DFT results

Compound  Space group  Case  Theory  Remark  Result
ordered NiGe₀.₅Si₀.₅  P2₁/m  In_Si, on 1 of 8 sublattice sites  r2SCAN  -  density of states N(E) averaged over approximately EF ± 0.4 eV 0.284 states/eV per atom
GaSc₃O₆  R3  -  optB88-vdW  -  heat of formation -3.5 eV/atom
rutile germanium dioxide  P4₂/mnm  (100) slab, 4.4 Å thick  HSE06  -  conduction band minimum below the vacuum level 5.6 eV
rutile ruthenium dioxide  -  (001) slab, 6.2 Å thick  PBE  doubtful: it includes the strain energy of another functional's geometry  specific surface energy 1.7 J m⁻²
PdAu  P4/nmm  (100) surface, 5.7 Å film  LDA  -  work function 5.6 eV
layered hexagonal aluminum nitride  -  (101̄0) slab, 5.7 Å thick  WC  doubtful: it includes the strain energy of another functional's geometry  specific surface energy 2.0 J m⁻²
PtNiGeSi  Pmn2₁  (100) slab, 5.3 Å thick  r2SCAN  -  density of states N(E) averaged over approximately EF ± 0.2 eV 0.420 states/eV per atom
Cu3Au-type TiZn₃  -  Ti_Zn⁰, 32-atom host supercell  PBEsol  -  mean radial shift ⟨Δr⟩ of the defect's first neighbours (negative if inward) 0.026 Å; maximum atomic displacement in the host lattice 0.046 Å